zinc blende GaP, substitutional Ru on the Ga site (RuGa), charge -1, spin 1, about C3v symmetry, nucleus: P with 4 Ga at 2.35 to 2.37 Å, 5.95 Å from the atom with the most spin, mean of 6 alike by DFT-HSE06 (remark: the ground state is unsure; the isotropic part lacks core polarization) -> ³¹P HFC Axx (principal value of smallest magnitude) 31.8 MHz, ³¹P A-tensor principal component of second-largest magnitude 32.3 MHz, largest-magnitude principal value of the ³¹P hyperfine tensor 42.1 MHz